Simulation summary

Q: What does r2SCAN+rVV10 give for a free-standing (-101) film of 8 cation layers cut from monoclinic (P21/c) HfO2 (with 1 × (3 O replaced by 2 N) on each face per 35 Å² cell) (remark: not checked against measurements)?
A: The cation-plane spacing d(1–2), numbered from the outermost plane, mean of top and bottom is 1.590 Å, the cation-plane spacing d(2–3), numbered from the outermost plane, mean of top and bottom is 1.916 Å, the cation-plane spacing d(3–4), numbered from the outermost plane, mean of top and bottom is 2.056 Å and the cation-plane spacing d(4–5), numbered from the outermost plane, mean of top and bottom is 1.962 Å.

Q: What does r2SCAN+rVV10 give for a free-standing ZrO$_2$ slab (parent phase: monoclinic P21/c, orientation: ($\bar{1}$01), cation layers: 8) (at +1.5% biaxial strain, bare) (remark: not checked against measurements)?
A: The cation-plane spacing d(1–2), numbered from the outermost plane, mean of top and bottom is 1.702 Å, the cation-plane spacing d(2–3), numbered from the outermost plane, mean of top and bottom is 1.832 Å, the cation-plane spacing d(3–4), numbered from the outermost plane, mean of top and bottom is 1.972 Å and the cation-plane spacing d(4–5), numbered from the outermost plane, mean of top and bottom is 1.862 Å.

Q: What does r2SCAN+rVV10 give for a slab model of the orthorhombic Pca21 Hf$_{0.5}$Zr$_{0.5}$O$_2$ (100) surface (free-standing, 8 cation layers) (polar axis c, Hf and Zr in alternate planes, with 2 H2O taken up on each face per 26 Å² cell) (remark: not checked against measurements)?
A: The separation of cation layers 1 and 2 (layer 1 at the face with positive polarization charge) is 2.647 Å, the separation of cation layers 2 and 3 (layer 1 at the face with positive polarization charge) is 2.627 Å, the separation of cation layers 3 and 4 (layer 1 at the face with positive polarization charge) is 2.626 Å, the separation of cation layers 4 and 5 (layer 1 at the face with positive polarization charge) is 2.625 Å, the separation of cation layers 5 and 6 (layer 1 at the face with positive polarization charge) is 2.626 Å and the separation of cation layers 6 and 7 (layer 1 at the face with positive polarization charge) is 2.628 Å.